First-principles data

Crystal  Case  Theory  Remark  Result
O_i near the a-HfO2/a-In3GaZn2O8 interface  1.8 Å into the amorphous In3GaZn2O8 from interface 1, bonded to 1 Hf + 1 In + 1 O at charge +2, bonded to 2 Hf + 1 Zn at charge -2  DFT (r2SCAN)  one site in one model; a metastable level in HSE06; the glass itself may hold the carrier; its depth differs with its charge; the same calculation in HSE06 missed its lab check  transition level above valence band of amorphous In3GaZn2O8 (0/-1) 0.81 eV; transition level above valence band of amorphous In3GaZn2O8 (-1/-2) 0.44 eV
oxygen vacancy with incorporated hydrogen near the interface between amorphous Al2O3 and the amorphous In3GaZn2O8 beneath it  depth in a-In3GaZn2O8 = 1.3 Å, relative to interface 1  HISS  one site in one model; one charge is only metastable; the glass itself may hold the carrier; the passivant doesn't stay bonded at the defect; includes a wider rearrangement of the stack; the same calculation in HSE06 missed its lab check  transition level above valence band of amorphous In3GaZn2O8 (+3/+2) 3.91 eV